With r²SCAN, we obtain for Pt2GaSi (Pmmn) an absorption of a small sphere in water (400 to 700 nm) of 15 μm²/μm³ and an absorption of a small sphere in water (700 to 1350 nm) of 9.3 μm²/μm³.
With r²SCAN, we obtain for Sc2Rh12Si7 (P-3) a unscreened plasma energy of free electrons of 2.42 eV, a least unscreened plasma energy over polarisations of 2.18 eV, a lowest plasmon of 20.60 eV, a plasmonic quality −ε1/ε2 at 633 nm of 0.08, a sunlight absorbed by an opaque piece of 40 % and a daylight through a 10 nm film of 21 %.
Calculations on K3Cr(CO3)(PO4) (P2_1/m) with r2SCAN+U yield a hole mass (along a) of 5.8 m_e and a hole mass (along b) of 11 m_e.
Calculations on NaMgAl(SO4)3 (R3c) with HSE06 yield a computed least direct gap of 7.47 eV and a computed band gap with spin-orbit coupling of 7.47 eV.
Calculations on LiMgInMo3O12 (P-1) with r2SCAN shifted to the HSE06 gap yield a refractive index at 589 nm (at 44° from c) of 1.94, a refractive index at 589 nm (at 29° from a) of 1.94 and a refractive index at 589 nm (at 29° from b) of 1.97.
Calculations on BaCaZnIn (F-43m) with r²SCAN yield a volume of 32 Å³/atom.
Calculations on Ag3HfTe4 (P-43m) with r2SCAN+rVV10 yield a volume of 32 Å³/atom.
With r²SCAN, we obtain for LaY2PdPt2Sn3 (Amm2) an electrons per atom (filled shells, Pd 4d) of 9.2, a band centre from the Fermi level (filled shells, Pd 4d) of -3.82 eV, an electrons per atom (filled shells, Pt 5d) of 9.0, a band centre from the Fermi level (filled shells, Pt 5d) of -3.55 eV, an electrons per atom (filled shells, Sn 5s) of 1.4 and a band centre from the Fermi level (filled shells, Sn 5s) of -7.83 eV.
With r²SCAN, we obtain for Fe2CoSn3 (Cmmm) a states at the Fermi level per eV per atom of its element (Fe 3d) of 0.68, a states at the Fermi level per eV per atom of its element (Co 3d) of 0.75, a states at the Fermi level per eV per atom of its element (Sn 5s) of 0.058 and a states at the Fermi level per eV per atom of its element (Sn 5p) of 0.30.
Calculations on La4Pb3 (I-43d) with r²SCAN yield a computed band gap with spin-orbit coupling of 0.00 eV.
Calculations on Cs2Pb2Ti2O7 (P-3m1) with r²SCAN yield an electrons per atom (filled shells, Cs 5p) of 5.9, a band centre from the valence band top (filled shells, Cs 5p) of -6.38 eV, an electrons per atom (filled shells, Pb 6s) of 1.7, a band centre from the valence band top (filled shells, Pb 6s) of -5.26 eV, an electrons per atom (filled shells, Pb 6p) of 1.1 and a band centre from the valence band top (filled shells, Pb 6p) of -1.98 eV.
With r²SCAN, we obtain for ScPd2Ga (P6_3/mmc) a field gradient Vzz (Sc) of -2.21 ×10²¹ V/m², a field gradient's asymmetry (Sc) of 0.00, a quadrupole coupling size (Sc) of 11.8 MHz, a highest NQR line (Sc) of 2.52 MHz, a field gradient Vzz (Pd) of -3.49 ×10²¹ V/m² and a field gradient's asymmetry (Pd) of 0.00.
Calculations on La4CoIn3 (P4/mmm) with r²SCAN yield a states at the Fermi level of 0.56 per eV per atom.
Calculations on C10H12Br2O4 (P2_1/c) with r2SCAN+rVV10 yield a mean Bader basin volume (C) of 9.0 Å³, a mean Bader basin volume (H) of 5.7 Å³, a mean Bader basin volume (O) of 15.6 Å³ and a mean Bader basin volume (Br) of 33.4 Å³.
With r²SCAN, we obtain for La3RhCu2In3 (P-62m) a shear modulus of 20.5 GPa, a Young's modulus of 56.0 GPa, a Poisson ratio of 0.36, a density of 7.78 g/cm³, a hydrostatic bulk modulus of 66.2 GPa and a universal anisotropy index of 2.5.
With r2SCAN+rVV10, we obtain for C6H8K2O8 (P2_1/c) a gap slope with pressure of 1.5 meV/GPa, a computed gap slope with log volume of -0.04 eV, a computed least direct gap slope with log volume of 0.10 eV and a hydrostatic bulk modulus of 28.0 GPa.
Calculations on K3TlNp2O9 (P-3m1) with r²SCAN yield a mean electron effective mass of 1.60 m_e.
With r²SCAN, we obtain for BaPdNpS3 (P2_1/m) a field gradient Vzz (Ba) of -6.36 ×10²¹ V/m², a field gradient's asymmetry (Ba) of 0.09, a quadrupole coupling size (Ba) of 36.3 MHz and a highest NQR line (Ba) of 18.2 MHz.
Calculations on Hf4Rh3Cu (I4/mmm) with r²SCAN yield a states at Fermi level with spin-orbit coupling of 0.69 per eV per atom and a cohesive energy with spin-orbit coupling of 6.17 eV/atom.
With r²SCAN, we obtain for Sc3TiAl4 (P4/mmm) a field gradient Vzz (Ti) of 1.18 ×10²¹ V/m², a field gradient's asymmetry (Ti) of 0.00, a quadrupole coupling size (Ti) of 7.07 MHz and a highest NQR line (Ti) of 1.51 MHz.
With r²SCAN, we obtain for Y3Zn4Si2 (C2/m) a shear modulus of 54.9 GPa, a Young's modulus of 135 GPa, a Poisson ratio of 0.23, a density of 5.51 g/cm³, a hydrostatic bulk modulus of 80.3 GPa and a universal anisotropy index of 0.82.
With r2SCAN+rVV10, we obtain for RbCeAuTe3 (Cmcm) a computed least direct gap of 0.48 eV and a computed band gap with spin-orbit coupling of 0.34 eV.
With r²SCAN, we obtain for Ca2Pd5In (I4/mmm) a shear modulus of 44.9 GPa, a Young's modulus of 118 GPa, a Poisson ratio of 0.31, a density of 8.49 g/cm³, a hydrostatic bulk modulus of 104 GPa and a universal anisotropy index of 0.54.
Calculations on AgZn4Al (C2/c) with r²SCAN yield an elastic constant (C44) of 16.6 GPa, an elastic constant (C55) of 74.9 GPa, an elastic constant (C66) of 33.3 GPa, an elastic constant (C15) of 0.8 GPa, an elastic constant (C25) of -0.8 GPa and an elastic constant (C35) of -1.6 GPa.
With r²SCAN, we obtain for La4Co2Pd (I-42d) an electrons per atom (filled shells, La 5d) of 2.3, a band centre from the Fermi level (filled shells, La 5d) of -1.80 eV, an electrons per atom (filled shells, La 4f) of 0.2, a band centre from the Fermi level (filled shells, La 4f) of -1.40 eV, an electrons per atom (filled shells, Co 3d) of 8.0 and a band centre from the Fermi level (filled shells, Co 3d) of -1.40 eV.
With r²SCAN, we obtain for ScNb2Si2 (P4/mbm) a bulk modulus of 165 GPa.
With r²SCAN, we obtain for Ba2PdAl3 (P63/mmc) (remark: metallic, and in good metals electrons carry most of the heat) a bulk over shear modulus of 1.72, a longitudinal sound speed of 3.70 km/s, a transverse sound speed of 2.12 km/s, a mean sound speed of 2.35 km/s, a Debye temperature of 238 K and a minimum lattice thermal conductivity of 0.51 W/(m K).
Calculations on KCrSn2Br8 (P-1) with r2SCAN+U+rVV10 shifted to the HSE06 gap yield a refractive index at long wavelengths of 2.13, an electronic permittivity of 4.52, a refractive index at 589 nm of 2.26, a birefringence at long wavelengths of 0.093, a birefringence at 589 nm of 0.121 and an onset of direct absorption at 1 per μm of 2.59 eV.
With r2SCAN+rVV10, we obtain for CrPSe2S2 (C2/m) an elastic constant (C46) of 1.0 GPa.
Calculations on TlTaS3 (Pnma) with r2SCAN + SOC yield a valence spin splitting of 0.00 meV, a valence spin splitting coefficient α of 0.00 eV Å, a conduction spin splitting of 0.00 meV and a conduction spin splitting coefficient α of 0.00 eV Å.
With r2SCAN+rVV10, we obtain for CsGaI4 (I-4) a formation energy of -1.0 eV/atom.
With r²SCAN, we obtain for MgPd2Cu (Fm-3m) a permittivity at 633 nm (ε1) of -9.7 and a permittivity at 633 nm (ε2) of 15.